First-principles data

crystal, system, functional, remark, net Al growth per cycle at 100 °C [atoms/nm²], net Cu growth per cycle at 100 °C [atoms/nm²], net Al growth per cycle at 200 °C [atoms/nm²], net Cu growth per cycle at 200 °C [atoms/nm²]
"thermal ALD of CuAl2 on Al-terminated θ-CuAl2(001) from Cu(hfac)2, then AlI3, then H2", "doses: 10 Pa for 2 s then 100 Pa for 10 s then 100 Pa for 10 s, with 5 s purges, hfac: hexafluoroacetylacetonate", a mean-field microkinetic model on rev-vdW-DF2 (worse than guessing on published processes), "this model missed its lab check; the precursor already loosens a ligand as it lands; the model has no sink for the precursor's carbon, so any that stays limits growth; saturation is unsure, as dense layers rebuild the surface; no growth of CuAl2, with solid Al2O3 favoured; that may be false, as this functional puts deposition too far uphill", 0.00, 0.00, 0.00, 0.00